LaAu (space group Cmcm), -0.5% biaxial strain in the (001) plane by vdW-DF => density of states within about 0.4 eV of the Fermi level 0.823 states/eV per atom
ordered InP0.5As0.5 (space group R3m), (11-20) surface, 4.3 Å thick by PBE+D3(BJ) => electron affinity 3.6 eV
ordered In0.25Ga0.75Se, Hg atom occupying an In lattice site (Hg_In) in a sheet, 1 out of 4 by r2SCAN => substitution energy 1.7 eV
CoCuSn2 (space group P-3m1), (10-10) surface, 3.4 Å thick by r2SCAN (remark: doubtful) => density of states within about 0.2 eV of the Fermi level 0.991 states/eV per atom
1T-VTe2 (space group P-3m1), sheet, 2 layers by LDA => net moment 0.0 μB/atom
NiAl (space group R-3m), (10-10) surface, 3.9 Å film by PBE => mean distance to the nearest neighbour 2.400 Å, distance between the film's outermost nuclei 2.637 Å, shortest distance between two atoms 2.372 Å
GaAlNP (space group Pmm2), neutral P-on-N antisite (P_N), 32-atom host supercell by PBEsol (remark: doubtful) => density of states within about 0.4 eV of the Fermi level 0.035 states/eV per atom
YTlBr4 (space group Cmmm), (010) surface, 10.5 Å thick by PBEsol => ionization energy 6.6 eV
Ga3P2As (space group I-4m2), (100) surface, 3.9 Å thick by MS2 (remark: doubtful: it includes the strain energy of another functional's geometry) => surface energy 0.7 J/m2
ordered SrZr0.5Ti0.5O3 (space group I4/m), (100) surface, 5.6 Å thick by PBEsol => surface energy 1.0 J/m2
rutile-type silicon dioxide, (110) surface, 8.9 Å thick by PBE+D3 => ionization energy 7.7 eV; vs observed: SiO2 (amorphous): ionisation energy = 9.4 eV
AlNbAs2Br2 (space group Pm), sheet, 1 layer thick by MS2 => calculated smallest direct gap 0.829 eV